Calculations on an O atom (neighbours Ga at 1.88 Å (which has 5 O), Zn at 1.92 Å (4 O), In at 2.07 Å (5 O)) in a-InGaZnO (In:Ga:Zn = 4:1:1) (quenched structure 5 without defects, reorganized into a lower-energy form, spectrum broadened by 1 eV, energy scale aligned using the measured ZnO peak) with r2SCAN with a full core hole (remark: not checked against measurements; a learned potential made the glass) yield an O K-edge absorption cross section at the 1st of 4 peaks of 0.94 Mb, an O K-edge XANES peak height (absolute cross section, 2nd of 4 peaks) of 0.72 Mb, an oxygen K-edge X-ray absorption cross section at peak 3 of 4 of 0.49 Mb and a σ<sub>peak</sub> (O K-edge, peak 4 of 4) of 0.49 Mb.
With r2SCAN with a full core hole, we obtain for an O atom (of a hydroxyl; neighbours Zn at 2.10 Å (which has 4 O), In at 2.17 Å (5 O), In at 2.65 Å (6 O); H at 0.974 Å; 0.97 Å from the defect) at interstitial H (charge +1; as a hydroxyl; nearest metals Ga at 2.4 Å, Zn at 2.5 Å, In at 2.6 Å, In at 3.1 Å and Zn at 3.1 Å) in non-crystalline InGaZnO<sub>4</sub> formed by cooling at 3 kelvin per picosecond (broadening of 1 eV, energy axis shifted so the ZnO peak matches experiment) (remark: not checked against measurements; a learned potential made the glass) an O K-edge absorption cross section at the 1st of 3 peaks of 1.29 Mb, an O K-edge XANES peak height (absolute cross section, 2nd of 3 peaks) of 1.02 Mb and an oxygen K-edge X-ray absorption cross section at peak 3 of 3 of 0.42 Mb.